Simulation summary

PET-OMAD-S (machine-learned potential) gives VWN2 in Imm2 (+1% biaxial strain in the (010) plane) a volume of 9.4 Å³ per atom.